{"compound": "α-quartz silica", "system": "zirconium-for-silicon substitution paired with a hydrogen interstitial (Zr_Si–H_i), total magnetic moment 1 μB for q = 0 and 0 μB for q = -1, metastable configuration at q = -1", "method": "HISS + one-dimensional multiphonon theory with HSE06 coupling", "remark": "one charge is never the lowest (negative U); one vibration describes it poorly; such values missed their lab check badly, and real capture can be far faster", "direct multiphonon capture cross-section at 300 K (electron capture at charge 0) [cm²]": 1.5e-15}